Computed values

Q: What does r²SCAN give for the Ru (101̄1)[12̄10] STGB (hcp) (pulled along its normal at 0 K with the lateral lattice held, 28-site bicrystal 2.7 Å across at its narrowest with boundaries 14 Å apart, 450 eV cutoff, strain counted from the clean bicrystal's length)?
A: The distance between the Ru–Ru neighbours stretched most by the load at the highest stress is 3.70 Å, the radius of the largest void at peak stress, measured to the nearest nucleus is 2.1 Å and the largest lateral slip between neighbouring atoms at the highest stress is 0.3 Å.